MnPd6Sb [P4/mmm] / r2SCAN meta-GGA / mean atoms-in-molecules (AIM) basin volume for Mn 11.2 Å3 / mean atoms-in-molecules (AIM) basin volume for Pd 16.1 Å3 / mean atoms-in-molecules (AIM) basin volume for Sb 16.6 Å3
BaSr2LaRh [P4/mmm] / r2SCAN meta-GGA / mean atoms-in-molecules (AIM) basin volume for Ba 52.6 Å3 / mean atoms-in-molecules (AIM) basin volume for Sr 28.9 Å3 / mean atoms-in-molecules (AIM) basin volume for La 44.5 Å3 / mean atoms-in-molecules (AIM) basin volume for Rh 52.4 Å3
Ta5V5Ge6 [Amm2] / r2SCAN meta-GGA / mean atoms-in-molecules (AIM) basin volume for Ta 16.1 Å3 / mean atoms-in-molecules (AIM) basin volume for V 10.8 Å3 / mean atoms-in-molecules (AIM) basin volume for Ge 17.9 Å3
CoRu3As8 [P2/m] / r2SCAN meta-GGA / mean atoms-in-molecules (AIM) basin volume for Co 11.1 Å3 / mean atoms-in-molecules (AIM) basin volume for Ru 15.5 Å3 / mean atoms-in-molecules (AIM) basin volume for As 17.5 Å3
Cd3(CO3)(SeO3)(OH)2 [Pnma] / r²SCAN+rVV10 / mean atoms-in-molecules (AIM) basin volume for Cd 14.3 Å3 / mean atoms-in-molecules (AIM) basin volume for H 2.8 Å3 / mean atoms-in-molecules (AIM) basin volume for C 2.8 Å3 / mean atoms-in-molecules (AIM) basin volume for Se 14.4 Å3 / mean atoms-in-molecules (AIM) basin volume for O 13.7 Å3
NdRuSi [P4/nmm] / r2SCAN meta-GGA / mean atoms-in-molecules (AIM) basin volume for Nd 23.2 Å3 / mean atoms-in-molecules (AIM) basin volume for Ru 18.7 Å3 / mean atoms-in-molecules (AIM) basin volume for Si 19.9 Å3
HfZrSe6 [Pm] / r²SCAN+rVV10 / mean atoms-in-molecules (AIM) basin volume for Hf 12.9 Å3 / mean atoms-in-molecules (AIM) basin volume for Zr 13.1 Å3 / mean atoms-in-molecules (AIM) basin volume for Se 27.4 Å3
Ca2ScAlO [P4/mmm] / r2SCAN meta-GGA / mean atoms-in-molecules (AIM) basin volume for Ca 13.8 Å3 / mean atoms-in-molecules (AIM) basin volume for Sc 15.2 Å3 / mean atoms-in-molecules (AIM) basin volume for Al 43.8 Å3 / mean atoms-in-molecules (AIM) basin volume for O 14.4 Å3
Cs2Rb3NpO6 [C2/m] / r2SCAN meta-GGA / mean atoms-in-molecules (AIM) basin volume for Cs 33.9 Å3 / mean atoms-in-molecules (AIM) basin volume for Rb 27.6 Å3 / mean atoms-in-molecules (AIM) basin volume for Np 13.4 Å3 / mean atoms-in-molecules (AIM) basin volume for O 17.0 Å3
CmI2Cl [C2/m] / r²SCAN+rVV10 / Bader basin volume averaged over Cm sites 20.6 Å3 / mean atoms-in-molecules (AIM) basin volume for I 51.4 Å3 / mean atoms-in-molecules (AIM) basin volume for Cl 34.8 Å3
SrMn5As3 [Cmcm] / r2SCAN meta-GGA / mean atoms-in-molecules (AIM) basin volume for Sr 19.5 Å3 / mean atoms-in-molecules (AIM) basin volume for Mn 13.8 Å3 / mean atoms-in-molecules (AIM) basin volume for As 25.0 Å3
C12H9NO3S2 [P-1] / r²SCAN+rVV10 / mean atoms-in-molecules (AIM) basin volume for C 9.0 Å3 / mean atoms-in-molecules (AIM) basin volume for H 6.2 Å3 / mean atoms-in-molecules (AIM) basin volume for O 13.7 Å3 / mean atoms-in-molecules (AIM) basin volume for N 22.4 Å3 / mean atoms-in-molecules (AIM) basin volume for S 23.7 Å3